- N-modified Mo(110) (1.2 N nm⁻² added to the bare surface), recoil ejection of MoN from the surface, kick along the outward normal to the group MoN as a whole with ligands that it shared with its neighbours, which has 10 Mo-Mo and 3 N-Mo bonds to the surface and whose Mo lies 1.10 Å below the highest atom, 0.84 nm² cell at 0 K: r2SCAN molecular dynamics (remark: not checked against measurements) estimated residual outward kinetic energy of Mo after escape, for a recoil energy of 9.319 eV 0.16 eV, estimated residual outward kinetic energy of Mo after escape, for a recoil energy of 10.62 eV 1.32 eV, estimated residual outward kinetic energy of Mo after escape, for a recoil energy of 17.7 eV 7.41 eV